First-principles data

crystal  space group  case  method  remark  result
α-gallium sesquioxide  -  tin replacing gallium, in the growth that favours it most, with chemical potentials relative to the elements of 0 eV for Sn and -0.93 eV for Ga  r2SCAN with HSE06 band edges + a hydrogenic model with r2SCAN's band mass  not checked against measurements  energy of formation for net charge 0 with the electron chemical potential at the VBM 1.81 eV
BN  F-43m  interstitial Mo, in the growth that favours it most, with chemical potentials relative to the elements of 0 eV for Mo  r2SCAN with HSE06 band edges  a lower state may be missing; not converged with the cell's size; not checked against measurements  energy of formation for net charge +1 with the electron chemical potential at the VBM 15.64 eV; energy of formation for net charge 0 with the electron chemical potential at the VBM 18.06 eV; energy of formation for net charge -1 with the electron chemical potential at the VBM 23.83 eV; energy of formation for net charge -2 with the electron chemical potential at the VBM 29.25 eV; formation energy with the Fermi level at midgap 18.06 eV
α-aluminum(III) oxide  R-3c  silver interstitial, in the growth that favours it most, with chemical potentials relative to the elements of 0 eV for Ag  r2SCAN with HSE06 band edges  a lower state may be missing; the defect may not keep this charge in a larger cell; an unsure finite-size correction; not checked against measurements  energy of formation for net charge +5 with the electron chemical potential at the VBM 0.39 eV
zinc-blende indium monophosphide  -  tungsten replacing indium, in the growth that favours it most, with chemical potentials relative to the elements of -0.48 eV for W and -0.32 eV for In  r2SCAN+rVV10 with HSE06 band edges  not checked against measurements  energy of formation for net charge +2 with the electron chemical potential at the VBM 1.79 eV; energy of formation for net charge +1 with the electron chemical potential at the VBM 1.82 eV; energy of formation for net charge 0 with the electron chemical potential at the VBM 2.97 eV; energy of formation for net charge -1 with the electron chemical potential at the VBM 4.45 eV; energy of formation for net charge -2 with the electron chemical potential at the VBM 6.52 eV; formation energy with the Fermi level at midgap 2.53 eV
ordered Ge0.25Si0.75  P-4m2  iron replacing silicon, an ordered alloy, on the 2g site with 2 Si + 2 Ge neighbours at a mean 2.38 Å, in the growth that favours it most, with chemical potentials relative to the elements of -0.84 eV for Fe and 0 eV for Si  r2SCAN with HSE06 band edges  the defect may not keep this charge in a larger cell; not checked against measurements  energy of formation for net charge -2 with the electron chemical potential at the VBM 5.13 eV
FeSi-type ruthenium monosilicide  P2_13  arsenic interstitial, in the growth that favours it most, with chemical potentials relative to the elements of -0.25 eV for As  r2SCAN with HSE06 band edges  an unsure finite-size correction; not converged with the cell's size; a lower state may be missing; the guest may have taken a host atom's site; not checked against measurements  energy of formation for net charge +1 with the electron chemical potential at the VBM 6.50 eV; formation energy with the Fermi level at midgap 6.87 eV
alpha-SnO  P4/nmm  Cl on O's site, in the growth that favours it most, with chemical potentials relative to the elements of -1.82 eV for Cl and -2.93 eV for O  r2SCAN+rVV10 with HSE06 band edges  an unsure finite-size correction; not converged with the cell's size; not checked against measurements  energy of formation for net charge +1 with the electron chemical potential at the VBM 2.12 eV; formation energy with the Fermi level at midgap 2.25 eV
2H-aluminium nitride  -  molybdenum interstitial, with the pure elements as reservoirs  hybrid DFT (HSE06)  a lower state may be missing; the guest may have taken a host atom's site; a hybrid suits this metal reservoir poorly; not checked against measurements  energy of formation for net charge +4 with the electron chemical potential at the VBM 0.85 eV
indium monoantimonide-I  -  copper interstitial, in the growth that favours it most, with chemical potentials relative to the elements of 0 eV for Cu  r2SCAN+rVV10 with HSE06 band edges  an unsure finite-size correction; a lower state may be missing; not checked against measurements  energy of formation for net charge +1 with the electron chemical potential at the VBM 0.81 eV; formation energy with the Fermi level at midgap 0.99 eV
α-germanium(II) selenide  -  nickel interstitial, in the growth that favours it most, with chemical potentials relative to the elements of -0.59 eV for Ni  r2SCAN+rVV10 with HSE06 band edges  a lower state may be missing; not checked against measurements  energy of formation for net charge +2 with the electron chemical potential at the VBM 0.72 eV; energy of formation for net charge +1 with the electron chemical potential at the VBM 0.88 eV; energy of formation for net charge 0 with the electron chemical potential at the VBM 1.32 eV; formation energy with the Fermi level at midgap 1.32 eV
ferroelectric lithium metaniobate  -  titanium replacing lithium, in the growth that favours it most, with chemical potentials relative to the elements of -2.9 eV for Ti and -2.02 eV for Li  r2SCAN with HSE06 band edges  not checked against measurements  energy of formation for net charge +3 with the electron chemical potential at the VBM -11.35 eV; energy of formation for net charge +2 with the electron chemical potential at the VBM -7.47 eV; energy of formation for net charge +1 with the electron chemical potential at the VBM -3.15 eV; formation energy with the Fermi level at midgap -3.81 eV
ordered Sc0.125Al0.875N  Cm  beryllium replacing scandium, an ordered alloy, in the growth that favours it most, with chemical potentials relative to the elements of -1.33 eV for Be and -3.33 eV for Sc  r2SCAN with HSE06 band edges + a polaron self-interaction correction  the host itself is unstable; the chemical potentials are unsure; not checked against measurements  energy of formation for net charge 0 with the electron chemical potential at the VBM 0.90 eV
zinc-blende boron monoarsenide  -  aluminum interstitial, in the growth that favours it most, with chemical potentials relative to the elements of -1.25 eV for Al  r2SCAN with HSE06 band edges  a lower state may be missing; an unsure finite-size correction; not checked against measurements  energy of formation for net charge +3 with the electron chemical potential at the VBM 5.57 eV
tetragonal barium metatitanate  -  magnesium replacing titanium, in the growth that favours it most, with chemical potentials relative to the elements of -4.85 eV for Mg and -8.88 eV for Ti  r2SCAN with HSE06 band edges  the perfect host is probably unstable at 0 K; not checked against measurements  energy of formation for net charge 0 with the electron chemical potential at the VBM 2.56 eV; energy of formation for net charge -2 with the electron chemical potential at the VBM 3.09 eV; formation energy with the Fermi level at midgap -0.22 eV
cubic strontium titanium trioxide  -  molybdenum interstitial, in the growth that favours it most, with chemical potentials relative to the elements of 0 eV for Mo  r2SCAN with HSE06 band edges  a lower state may be missing; not checked against measurements  energy of formation for net charge +5 with the electron chemical potential at the VBM -6.78 eV; energy of formation for net charge +4 with the electron chemical potential at the VBM -4.54 eV; energy of formation for net charge +3 with the electron chemical potential at the VBM -1.99 eV; energy of formation for net charge +2 with the electron chemical potential at the VBM 0.50 eV; energy of formation for net charge +1 with the electron chemical potential at the VBM 3.19 eV
α-diarsenic tritelluride  C2/m  zinc interstitial, in the growth that favours it most, with chemical potentials relative to the elements of -1.06 eV for Zn  r2SCAN+rVV10 with HSE06 band edges  a lower state may be missing; not checked against measurements  energy of formation for net charge +2 with the electron chemical potential at the VBM 0.36 eV; energy of formation for net charge +1 with the electron chemical potential at the VBM 0.92 eV; energy of formation for net charge 0 with the electron chemical potential at the VBM 1.13 eV; formation energy with the Fermi level at midgap 1.12 eV
2H-tungsten(IV) selenide  P6_3/mmc  antimony replacing selenium, in the growth that favours it most, with chemical potentials relative to the elements of 0 eV for Sb and -0.92 eV for Se  r2SCAN+rVV10 with HSE06 band edges + a hydrogenic model with r2SCAN's band mass  not checked against measurements  energy of formation for net charge 0 with the electron chemical potential at the VBM 1.62 eV
rhombohedral diantimony tritelluride  R-3m  sodium interstitial, in the growth that favours it most, with chemical potentials relative to the elements of -1.68 eV for Na  r2SCAN+rVV10 with HSE06 band edges + a hydrogenic model with r2SCAN's band mass  an unsure finite-size correction; a lower state may be missing; not checked against measurements  energy of formation for net charge 0 with the electron chemical potential at the VBM 0.99 eV
2H-MoS2  P63/mmc  Sr on Mo's site, with the pure elements as reservoirs  hybrid DFT (HSE06)  not converged with the cell's size; a hybrid suits this metal reservoir poorly; not checked against measurements  energy of formation for net charge 0 with the electron chemical potential at the VBM 5.44 eV
wurtzite BeO  P63mc  interstitial Cu, in the growth that favours it most, with chemical potentials relative to the elements of 0 eV for Cu  r2SCAN with HSE06 band edges  a lower state may be missing; an unsure finite-size correction; not checked against measurements  energy of formation for net charge +3 with the electron chemical potential at the VBM 0.44 eV
4H-carborundum  P6_3mc  rhodium replacing carbon, on the 2a site with 4 Si neighbours at a mean 1.89 Å, in the growth that favours it most, with chemical potentials relative to the elements of -1.1 eV for Rh and 0 eV for C  r2SCAN with HSE06 band edges  not converged with the cell's size; not checked against measurements  energy of formation for net charge +1 with the electron chemical potential at the VBM 3.08 eV; energy of formation for net charge -1 with the electron chemical potential at the VBM 8.30 eV
hexagonal indium mononitride  -  hydrogen interstitial, in the growth that favours it most, with chemical potentials relative to the elements of -0.71 eV for H  r2SCAN with HSE06 band edges + a hydrogenic model with r2SCAN's band mass  an unsure finite-size correction; not checked against measurements  energy of formation for net charge 0 with the electron chemical potential at the VBM 0.51 eV
zirconium(IV) oxide  P4_2/nmc  sulfur replacing oxygen, with the pure elements as reservoirs  hybrid DFT (HSE06)  an unsure finite-size correction; not checked against measurements  energy of formation for net charge +6 with the electron chemical potential at the VBM -10.32 eV
diamond cubic elemental silicon  -  substitutional strontium, with the pure elements as reservoirs  hybrid DFT (HSE06)  not checked against measurements  energy of formation for net charge -1 with the electron chemical potential at the VBM 4.33 eV; energy of formation for net charge -2 with the electron chemical potential at the VBM 5.45 eV
rutile TiO2  P42/mnm  interstitial P, in the growth that favours it most, with chemical potentials relative to the elements of 0 eV for P  r2SCAN with HSE06 band edges + a polaron self-interaction correction  a lower state may be missing; not checked against measurements  energy of formation for net charge +4 with the electron chemical potential at the VBM -10.20 eV
β-trisilicon tetranitride  -  phosphorus replacing nitrogen, on the 6h site with 3 Si neighbours at a mean 1.74 Å, in the growth that favours it most, with chemical potentials relative to the elements of -0.11 eV for P and -2.04 eV for N  r2SCAN with HSE06 band edges  not converged with the cell's size; not checked against measurements  energy of formation for net charge +2 with the electron chemical potential at the VBM 2.08 eV; energy of formation for net charge +1 with the electron chemical potential at the VBM 2.13 eV; energy of formation for net charge 0 with the electron chemical potential at the VBM 3.09 eV; energy of formation for net charge -1 with the electron chemical potential at the VBM 8.38 eV; energy of formation for net charge -2 with the electron chemical potential at the VBM 13.29 eV; formation energy with the Fermi level at midgap 3.09 eV
HfZrO4  P21  C on Hf's site, an ordered alloy, in the growth that favours it most, with chemical potentials relative to the elements of -1.89 eV for C and -9.21 eV for Hf  r2SCAN with HSE06 band edges  an unsure finite-size correction; not checked against measurements  energy of formation for net charge -4 with the electron chemical potential at the VBM 19.70 eV
ordered PbZr0.5Ti0.5O3  R3m  arsenic interstitial, with the pure elements as reservoirs  hybrid DFT (HSE06)  a lower state may be missing; the guest may have taken a host atom's site; not checked against measurements  energy of formation for net charge -3 with the electron chemical potential at the VBM 12.93 eV
wurtzite ZnO  P63mc  interstitial Ta, in the growth that favours it most, with chemical potentials relative to the elements of -2.73 eV for Ta  r2SCAN with HSE06 band edges  a lower state may be missing; an unsure finite-size correction; not checked against measurements  energy of formation for net charge +5 with the electron chemical potential at the VBM -5.03 eV; formation energy with the Fermi level at midgap 1.33 eV
IGZO  R3m  scandium replacing zinc, in the growth that favours it most, with chemical potentials relative to the elements of -5.05 eV for Sc and -0.21 eV for Zn  r2SCAN with HSE06 band edges + a hydrogenic model with r2SCAN's band mass  not checked against measurements  energy of formation for net charge 0 with the electron chemical potential at the VBM 0.35 eV
monoclinic hafnium(IV) oxide  -  boron replacing oxygen, on the 4e site with 3 Hf + 1 O neighbours at a mean 2.19 Å, with the pure elements as reservoirs  hybrid DFT (HSE06)  not checked against measurements  energy of formation for net charge +3 with the electron chemical potential at the VBM -2.62 eV; energy of formation for net charge +1 with the electron chemical potential at the VBM 4.75 eV; energy of formation for net charge 0 with the electron chemical potential at the VBM 9.25 eV; energy of formation for net charge -1 with the electron chemical potential at the VBM 13.77 eV; energy of formation for net charge -3 with the electron chemical potential at the VBM 23.42 eV
tellurobismuthite (dibismuth tritelluride)  -  copper interstitial, in the growth that favours it most, with chemical potentials relative to the elements of 0 eV for Cu  r2SCAN+rVV10 with HSE06 band edges + a hydrogenic model with r2SCAN's band mass  a lower state may be missing; not checked against measurements  energy of formation for net charge 0 with the electron chemical potential at the VBM 0.88 eV